Calculated properties

Compound; Space group; Case; Functional; Remark; Cell spin magnetic moment [μ_B]; Maximum site-projected spin moment [μ_B]
wurtzite GaAs; -; neutral As vacancy (VAs), 36-atom cell; PBE+D3(BJ); doubtful; 0.000; 0.000
sodium copper oxide (NaCuO2); #63; neutral interstitial Na (Na_i), 32-atom cell; PBE+D4; doubtful; 0.000; 0.029